Calculated properties

| compound | system | functional | remark | net Cu gain per ALD cycle at a substrate temperature of 300 °C [atoms/nm²] | net Cu gain per ALD cycle at a substrate temperature of 400 °C [atoms/nm²] |
|---|---|---|---|---|---|
| thermal Cu ALD on Cu(111) using Cu(P(CH3)3)(acac) followed by B2H6 | doses: 10 Pa for 2 s then 100 Pa for 10 s, with 5 s purges, acac: acetylacetonate | a mean-field microkinetic model on RPBE//rev-vdW-DF2 (worse than guessing on published processes) | this model missed its lab check; the model has no sink for the precursor's carbon, so any that stays limits growth; no growth of Cu, with solid B favoured; that may be false, as this functional puts deposition too far uphill | 0.00 | 0.00 |